Calculated properties

| formula | space group | theory | result |
|---|---|---|---|
| TaSi | P-6m2 | HSE12s+SOC | atomic volume 16 Å3/atom |
| AuSb | Cmcm | r2SCAN | lowest zone-centre optic mode frequency (negative when imaginary) 60.72 1/cm |